First-principles data

Compound	Symmetry	System	Method	Remark	γ_surf [J/m^2]
TaZn8	I4/mmm	(100) surface, 8.2 Å film	r²SCAN	-	0.97
Ag₄TeSe₅	I4/m	(110)-oriented surface, thickness t = 18.5 Å	HSE06	doubtful: it includes the strain energy of another functional's geometry	0.27
TiRhAs	P-62m	(10-10)-oriented surface, thickness t = 22.3 Å	r2SCAN+SOC	doubtful: it includes the strain energy of another functional's geometry	1.99
Ca₂LuSbO₆	R-3	(11-20)-oriented surface, thickness t = 5.7 Å	PBEsol	-	1.21
Co₃PdNi₂	P-6m2	(11-20)-oriented surface, thickness t = 3.8 Å	vdW-DF2	doubtful: it includes the strain energy of another functional's geometry	1.49
Rh2AgZn3	Cmmm	(010) surface, 12.7 Å film	rev-vdW-DF2	doubtful: it includes the strain energy of another functional's geometry	1.79
CoSe2	C2/m	(001) surface, 8.0 Å film	MACE-MPA-0 (machine-learned potential)	-	0.73
CoCu₅Sn₆	R-3	(11-20)-oriented surface, thickness t = 10.6 Å	rVV10	doubtful: it includes the strain energy of another functional's geometry	1.03
Nb4Au	C2/m	(001) surface, 16.2 Å film	r²SCAN	-	2.21
Co2Cu5	I4/mmm	(101) surface, 10.0 Å film	MEAM (force field)	-	1.59
TiMoSi	Pnma	(001)-oriented surface, thickness t = 16.1 Å	HISS	doubtful: it includes the strain energy of another functional's geometry	2.84
IrRhZnGa	F-43m	(110)-oriented surface, thickness t = 6.3 Å	HSE12	doubtful: it includes the strain energy of another functional's geometry	2.04
YAu₂	I4/mmm	(001)-oriented surface, thickness t = 17.9 Å	HSEsol	doubtful: it includes the strain energy of another functional's geometry	1.55
TiNb₅Mo₆	Immm	(001)-oriented surface, thickness t = 13.5 Å	HSE06	doubtful: it includes the strain energy of another functional's geometry	2.79
MgCdTe₂	C2/m	(010)-oriented surface, thickness t = 8.4 Å	PBEsol	-	0.43
SrCoGe2O6	C2/c	(001) surface, 10.5 Å film	r2SCAN+rVV10	doubtful: it includes the strain energy of another functional's geometry	1.17